Computed values

DFT-PBEsol run on monoclinic ZrMoO₅ (Pm), under biaxial strain of +2% in the (010) plane, other dimensions fixed finished: mean nearest-neighbor separation = 1.886 angstrom, smallest first-neighbour distance of oxygen = 1.769 angstrom, distance from O to its farthest first-shell neighbor = 2.227 angstrom